Mg8Cu2Al4Si7 (Pm) / r²SCAN / 3d orbital population per Cu atom (occupied states): 9.7 / occupied Cu 3d band center relative to the Fermi level: -4.44 eV / 3p orbital population per Al atom (occupied states): 2.1 / occupied Al 3p band center relative to the Fermi level: -4.93 eV / 3p orbital population per Si atom (occupied states): 3.8 / occupied Si 3p band center relative to the Fermi level: -3.10 eV